Computed values

GGA-PBEsol predicts that ScZrIrAg (F-43m) has an atomic volume of 18 A^3/atom. GGA-PBEsol predicts that a neutral copper monovacancy (site 4 of 5) in ScZrCu10 (Pmmm) (24 atoms/cell) has a density of states within about 0.4 eV of the Fermi energy of 0.671 states/eV per atom. r²SCAN predicts that the (001) surface of Ti2MoGe6 (C222) (20.1 Å film) has a surface energy per unit area of 1.6 J/m². optB88-vdW predicts that CrB-type nickel monoboride has a density of states within about 0.4 eV of the Fermi energy of 0.317 states/eV per atom. MACE-MPA-0 (machine-learned potential) predicts that Fe substituting for Co (11-fold site) in CaCo6As4 (P-6m2) (1 in 18) has an energy of substitution of 0.0 eV. TM predicts that a freestanding sheet of PdSnSe4 (P2/m) (3 layers thick) has an electron affinity of 5.1 eV. HSE gives MnAu8Cu2 (C2/m) a net magnetization of 0.4 μ_B/atom. AM05 predicts that a barium dopant on a rubidium site in Rb2PdH6 (Fm-3m) (substituted fraction x = 1/8) has a calculated max. energy gap near EF of 3.256 eV and a calculated energy of the lowest unoccupied state relative to the highest occupied state of 0.000 eV. HSE12 predicts that a freestanding sheet of Hf3S5Te (P31m) (2 layers thick) has a calculated lowest direct bandgap of 2.373 eV. optB88-vdW gives an antimony dopant on a silicon site (site 1 of 2) in Hf5Si4 (P4_12_12) (substituted fraction x = 1/16) a density of states within about 0.4 eV of the Fermi energy of 0.499 states/eV per atom. PET-OMat-S (machine-learned potential) predicts that an iron dopant on an iridium site (site 1 of 2) in Sc4Ir3Ni (I4/mmm) (substituted fraction x = 1/12) has an energy of substitution of 1.9 eV. r2SCAN+rVV10+SOC predicts that a neutral aluminum monovacancy (site 3 of 3) in La2CoAl8 (P4/mmm) (33 atoms/cell) has a density of states within about 0.4 eV of the Fermi energy of 0.386 states/eV per atom.